Computed values

theta-CuAl2 (I4/mcm), Zr on Al's site by PBEsol (remark: not checked against measurements) -> ΔEf at a hydrostatic volume change ΔV/V0 = -1.5% 62 meV, ΔEf at a hydrostatic volume change ΔV/V0 = +1.5% -57 meV, change in defect formation energy at -2% biaxial strain in the (001) plane -24 meV, change in defect formation energy at +2% biaxial strain in the (001) plane 47 meV, formation energy change ΔE_form (uniaxial stress ∥ [100], -1% strain) -11 meV, formation energy change ΔE_form (uniaxial stress ∥ [100], +1% strain) 10 meV
gas-phase dissociation LaH(OMe)2 → LaH(OMe) + OCH3 by PBE0-D3(BJ)//ωB97X-D3(BJ) (remark: not checked against measurements) -> bond dissociation energy (BDE) at 0 K 4.55 eV